First-principles data

When orthorhombic Cd<sub>4</sub>S<sub>2</sub>TeSe (space group Amm2, orthorhombic) is calculated with LDA (remark: doubtful: it includes the strain energy of another functional's geometry), the relative energy taking the Pm atomic ordering with 46% unlike-species pairs as zero is 15.40 meV atom⁻¹. We ran LDA on triclinic Al<sub>4</sub>AsPSb<sub>2</sub> (space group P1, triclinic) (remark: doubtful: it includes the strain energy of another functional's geometry) and found that its relative energy taking the Pm atomic ordering with 46% unlike-species pairs as zero is 5.014 meV atom⁻¹. When Cd4AsPCl2 (space group P1) is calculated with HSEsol (remark: doubtful: it includes the strain energy of another functional's geometry), the relative energy taking the Pm atomic ordering with 46% unlike-species pairs as zero is -53.34 meV atom⁻¹. We ran rigid-ion Morse (force field) on Mg3Zn5O8 (space group Pm) (Pm order with 42% unlike pairs) and found that its relative energy taking the Pm atomic ordering with 46% unlike-species pairs as zero is -0.373 meV atom⁻¹. We ran optB88-vdW on triclinic Hg<sub>4</sub>SeTe<sub>2</sub>S (space group P1, triclinic) (remark: doubtful: it includes the strain energy of another functional's geometry) and found that its relative energy taking the Pm atomic ordering with 46% unlike-species pairs as zero is 4.025 meV atom⁻¹. We ran r2SCAN+D4 on Mg4SSeTe2 (space group P1) (remark: doubtful: it includes the strain energy of another functional's geometry) and found that its relative energy taking the Pm atomic ordering with 46% unlike-species pairs as zero is -9.992 meV atom⁻¹. When Mg2CdZnTe4 (space group P1) is calculated with PBEsol (remark: doubtful: it includes the strain energy of another functional's geometry), the relative energy taking the Pm atomic ordering with 46% unlike-species pairs as zero is 0.443 meV atom⁻¹. We ran LDA+U on CaCd2ZnO4 (space group P1) (remark: doubtful: it includes the strain energy of another functional's geometry) and found that its relative energy taking the Pm atomic ordering with 46% unlike-species pairs as zero is 2.551 meV atom⁻¹. When monoclinic ordered CdSe<sub>0.375</sub>Te<sub>0.625</sub> (space group Pm, monoclinic) (ordering with Pm symmetry, 33% of pairs unlike) is calculated with HSE06 (remark: doubtful: it includes the strain energy of another functional's geometry), the relative energy taking the Pm atomic ordering with 46% unlike-species pairs as zero is -0.525 meV atom⁻¹.